According to Boltzmann equation in r2SCAN+rVV10, Cu2Te in C2/m (temperature: 40) has a mean width of the phonons, as a share of their frequency, at 40 K by the Boltzmann equation in r2SCAN of 0.36 % and a share of the lattice thermal conductivity that is tunnelling between modes at 40 K by the Boltzmann equation in r2SCAN of 0.10 %.